the reaction CH3NCO* → CH3N* + CO* on Ru(10-11) by rev-vdW-DF2 (remark: this method missed its lab check) -> Ea from the adsorbed reactant 0.43 eV, TS energy vs. gas-phase reactant -1.76 eV
O–P bond scission of PO* to O* + P* over Mo(110) by optB88-vdW//rev-vdW-DF2 (remark: the same calculation in rev-vdW-DF2 missed its lab check) -> Ea from the adsorbed reactant 0.12 eV